Calculated properties

Q: What does LDA give for WC-type MoN(11-20) surface (8.5 Å thick)?
A: The work function is 4.5 eV.
In the lab, MoN (phase not stated) shows a work function of 5.33 eV (capacitor top electrode material).

Task: estimate the PBEsol result for AgNi(10-10) surface (space group R-3m) (5.4 Å thick).
Answer: work function 4.7 eV

Q: What does BLYP give for the (110) surface of Ni2AgSn (space group Fm-3m) (8.6 Å film)?
A: The work function is 4.1 eV.

Task: estimate the PBEsol result for Ti$_2$CO(11-20) surface (space group R-3m) (9.0 Å thick).
Answer: work function 3.3 eV

Q: What does PBE give for CoTiSi(001) surface (space group Pnma) (3.4 Å thick)?
A: The work function is 3.9 eV.

Task: estimate the PW91 result for AgSe(110) surface (space group F-43m) (10.5 Å thick).
Answer: work function 5.9 eV

Task: estimate the PBE result for the (110) surface of Nb2CN (space group P4/mmm) (6.6 Å film).
Answer: work function 3.4 eV

Task: estimate the r²SCAN result for Pt$_2$Ti$_2$GeSi(11-20) surface (space group R3m) (6.2 Å thick).
Answer: work function 4.3 eV

Task: estimate the PBEsol result for the Bi$_{\mathrm{Te}}$ (q = 0) defect (next to 1 Bi and 2 Sb) in a sheet of BiSbTe$_3$ (20-atom supercell) (remark: doubtful).
Answer: work function 5.2 eV

Q: What does vdW-DF-cx give for the (010) surface of CoPtNi (space group Imm2) (3.6 Å film)?
A: The work function is 4.8 eV.

Task: estimate the PBEsol result for the (110) surface of Al2MnCu (space group P4/mmm) (7.9 Å film).
Answer: work function 4.7 eV

Task: estimate the PBEsol result for WNbGe$_2$Si$_2$(010) surface (space group Cm) (4.9 Å thick).
Answer: work function 4.7 eV

Q: What does PBE give for PdHf$_2$(110) surface (space group I4/mmm) (9.2 Å thick)?
A: The work function is 3.9 eV.

Q: What does PBE give for ordered NiGe$_{0.5}$Si$_{0.5}$(100) surface (space group Pmn2$_1$) (10.2 Å thick)?
A: The work function is 4.7 eV.

Task: estimate the LDA result for rocksalt GdN(001) surface (12.2 Å thick) (remark: doubtful).
Answer: work function 3.1 eV

Q: What does PBEsol give for B20 CoSi(001) surface (space group P2$_1$3) (4.4 Å thick)?
A: The work function is 4.7 eV.
In the lab, CoSi (P213) shows a work function of 4.87 eV (polycrystal).

Q: What does LDA give for NiPtGeSi(010) surface (space group P2$_1$/m) (3.5 Å thick)?
A: The work function is 4.8 eV.

Task: estimate the r²SCAN result for a sheet of YNbSe4 (space group P2/m) (2 layers).
Answer: work function 5.9 eV

Q: What does PBE give for a sheet of ZrSnS2Se2?
A: The work function is 6.2 eV.

Q: What does PBE give for a (110) film of SrAg2 (about 8 Å thick, with Zn for the outermost Ag)?
A: The work function is 3.1 eV.

Task: estimate the AM05 result for the (111) surface of Cr (space group Im-3m) (5.7 Å film) (remark: doubtful).
Answer: work function 3.6 eV
When Cr (Im-3m) is measured, the work function is 4.5 eV (in vacuum).

Task: estimate the LDA result for a 2D slab of ordered W$_{0.5}$Mo$_{0.5}$O$_3$ (space group Amm2) (2 layers thick) (remark: doubtful).
Answer: work function 8.2 eV

Q: What does LDA give for face-centered cubic Zr(001) surface (6.7 Å thick)?
A: The work function is 4.1 eV.
In experiments on Zr (α, P63/mmc), the work function is 4.05 eV.

Q: What does PBEsol give for Fe$_3$Si(110) surface (space group Fm-3m) (3.9 Å thick)?
A: The work function is 4.9 eV.

Q: What does rev-vdW-DF2 give for CuMn(10-10) surface (space group R-3m) (3.5 Å thick) (remark: doubtful)?
A: The work function is 4.6 eV.

Q: What does PBEsol give for ordered Nb$_{0.5}$Ta$_{0.5}$(100) surface (space group Cmmm) (4.9 Å thick)?
A: The work function is 3.7 eV.

Task: estimate the revPBE result for the (010) surface of Hf3TiN2 (space group Amm2) (3.7 Å film).
Answer: work function 3.2 eV

Q: What does HSE06 give for RuY$_3$(010) surface (space group Pnma) (13.6 Å thick)?
A: The work function is 2.7 eV.

Q: What does PBEsol give for Sn$_2$Si$_2$Ge$_3$C(010) surface (space group Cm) (7.8 Å thick)?
A: The work function is 4.3 eV.

Q: What does LDA give for Sn$_2$Ni$_3$Cu$_2$(001) surface (space group C2/m) (14.5 Å thick)?
A: The work function is 4.3 eV.

Q: What does PBE give for A15 W(111) surface (4.0 Å thick)?
A: The work function is 4.5 eV.
As measured, W (Im-3m) has a work function of 4.46 eV (single crystal, (111) face, field emission).

Q: What does PBE+D3(BJ) give for a 2D slab of ZrHfS$_2$Te$_2$ (space group Pm) (1 monolayer) (remark: doubtful)?
A: The work function is 4.8 eV.